First-principles data

Within RPBE, the (100) surface of TiRuO₄ (Cmmm) is found to have an energy of adsorption of NH₃ (GGA-RPBE) of -0.64 eV.
Cu₁₅Sb₄BTe₂₀ (I-4) (slab: large) was studied in RPBE (remark: −0.92 eV on another face), where its energy of adsorption of NH₃ (GGA-RPBE) equals -0.38 eV.